{"compound": "Zr3CN2", "space_group": "P-3m1, trigonal", "method": "SevenNet-0 (machine-learned potential)", "bulk modulus [GPa]": 237}
{"compound": "Co2NiCu", "space_group": "P-6m2", "method": "MACE-MPA-0 (machine-learned potential)", "bulk modulus [GPa]": 188}
{"compound": "Sc3YAlN5", "space_group": "R3m, rhombohedral", "method": "MACE-MPA-0 (machine-learned potential)", "bulk modulus [GPa]": 192}
{"compound": "Ni2HgSn", "space_group": "P6mm, hexagonal", "method": "PET-OMat-S (machine-learned potential)", "bulk modulus [GPa]": 104}
{"compound": "NiAs-type NbS", "space_group": "P63/mmc", "method": "PET-OMAD-S (machine-learned potential)", "remark": "doubtful: it relaxed to a cell whose proportions differ from the given one's by over 8%", "bulk modulus [GPa]": 179}
{"compound": "Zr3WN4", "space_group": "P-6m2, hexagonal", "method": "PET-OMAD-S (machine-learned potential)", "bulk modulus [GPa]": 257}
{"compound": "ordered In0.5Ga0.5N", "space_group": "P4/mmm, tetragonal", "method": "PET-MAD-S 1.6 (machine-learned potential)", "bulk modulus [GPa]": 215}
{"compound": "PtSiCSn", "space_group": "P3m1, trigonal", "method": "MACE-MPA-0 (machine-learned potential)", "bulk modulus [GPa]": 105}